Computed values

Calculations on ordered Mg₀.₅Zn₀.₅S [P-4m2] with DFT (r2SCAN) yield a density of 3.03 g/cm³, an energy above competing phases of 31 meV/atom and a cohesive energy of 3.57 eV/atom.